Simulation summary

Calculations on the band of the symmetric C-H stretch of CH3 bonded to N (3 modes per cell) at the reacting site after the step Si-H* + Hf(NEtMe)4 → Si-Hf(NEtMe)3* + HNEtMe on H-terminated Si(100)-(2×1) (one H per dimer atom) (1.2 nm² cell) with rev-vdW-DF2 (remark: not checked against measurements; the product may have lower forms) yield an infrared intensity per cell for polarization perpendicular to the surface of 10 km/mol.
Calculations on the band of the Si-O stretch of OH bonded to Si (mixed with the motion of the slab's own bonds; 2 modes per cell) on SiO2 (amorphous, dried, strained and exposed Si sites, 1.4 free OH/nm²) (1.5 nm² cell) with rev-vdW-DF2 (remark: not checked against measurements; one small patch, and a learned potential made the glass) yield an infrared intensity per cell for polarization perpendicular to the surface of 23 km/mol.